DFT results

With PET-OMat-S (machine-learned potential), we obtain for Ca2 La1 Y1 [No. 99] a modulus of rigidity (Hill average) of 10.66 GPa, an E_VRH of 27.51 GPa, an elastic modulus C11 of 42.48 GPa, an elastic modulus C12 of 7.99 GPa, an elastic modulus C13 of 17.87 GPa and an elastic modulus C33 of 25.81 GPa.
With HSE, we obtain for the neutral Zr vacancy (site 2 of 3) in Ni1 Si8 Ti4 Zr3 [No. 6] (32-atom cell, chemical potentials of the pure elements) (remark: doubtful: it includes the strain energy of another functional's geometry) a defect formation enthalpy ΔH_f of 3.8 eV.
Calculations on the (110) surface plane of Ir8 Ru1 [No. 139] (thickness t = 11.5 Å) with HISS (remark: doubtful: it includes the strain energy of another functional's geometry) yield a surface energy per unit area of 3.7 J/m2.
With HSE, we obtain for the (100) surface plane of As4 Mg2 Si1 Sn1 [No. 82] (thickness t = 12.0 Å) an electron affinity of 3.7 eV.
With HSE, we obtain for YScAu2Ga2 [P-3m1] a theoretical energy band gap of 0.0 eV.
With DFT-LDA, we obtain for the neutral Ga vacancy (site 4 of 6) in Al1 As1 Ga6 P6 [No. 160] (42-atom cell, chemical potentials of the pure elements) (remark: doubtful: it includes the strain energy of another functional's geometry) a defect formation enthalpy ΔH_f of 3.2 eV.
With MACE-MPA-0 (machine-learned potential), we obtain for As1 La2 O2 P1 Pd1 Pt1 [No. 25] a ΔE_mix vs. P4mm La2Pd2PAsO2 and P4mm La2Pt2PAsO2 of -5.757 meV atom⁻¹.
With r²SCAN, we obtain for a substitutional Sn impurity at the Bi site in Bi2 Cl1 Gd1 O4 [No. 123] (biaxial ε_∥ = -3% on (001), 12.5% Sn) a total spin magnetic moment of the cell of 27 μB and a largest local magnetic moment (spin contribution) of 6.870 μB.
With HSE06+D3(BJ), we obtain for Bi1 Br1 I2 [No. 1] a heat of formation of -0.9 eV/atom.
Calculations on Fe3 Ni2 Pt5 [No. 10] with r²SCAN yield an average volume per atom of 14 A^3/atom.
Calculations on Bi3 Pt4 Sb1 Se4 [No. 8] with r²SCAN yield a ΔE_mix vs. Pmn21 PtSbSe and Pmn21 PtBiSe of -3.942 meV atom⁻¹.
With GGA-PBEsol, we obtain for the (001) surface plane of Cu3 Ni1 [No. 59] (thickness t = 17.2 Å) a theoretical energy band gap of 0.0 eV. When bulk Cu0.75Ni0.25 (alloy, Fm-3m) is measured, the band gap is 0 eV (metallic, no gap).